gallium arsenide (GaAs), pair made of a missing As atom and a Si dopant on a Ga site, charge +1, spin 1/2, about Cs symmetry, nucleus: As with 4 Ga at 2.44 to 2.50 Å, 6.13 Å from the atom with the most spin, mean of 2 alike; DD-PBE0 on HSE06 geometries (remark: this charge is never the stable one; the isotropic part lacks core polarization); ⁷⁵As isotropic hfcc 63.0 MHz; ⁷⁵As anisotropic hyperfine constant b (A∥ = a + 2b) 10.6 MHz